First-principles data

BLYP gives hexagonal yttrium scandate (space group P63/mmc, #194) an energy relative to the Pnma structure of -16.26 meV/atom.
PET-OMAD-S (machine-learned potential) predicts that Ni2In-type calcium hydride (space group P63/mmc, #194) (starting from the Cmcm structure) has an energy relative to the Pnma structure of 40.84 meV/atom.
r2SCAN+D3(BJ)-ATM predicts that anatase-type tin dioxide (space group I41/amd, #141) has an energy relative to the Pnma structure of -72.98 meV/atom.
DFT-PBEsol predicts that orthorhombic AgTlTe (space group Cmcm, #63) has an energy relative to the Pnma structure of 9.72 meV/atom.